Pd16S7 [I-43m] by r2SCAN → density 8.82 g/cm³, energy above competing phases -3 meV/atom, cohesive energy 4.07 eV/atom, states at Fermi level 0.68 per eV per atom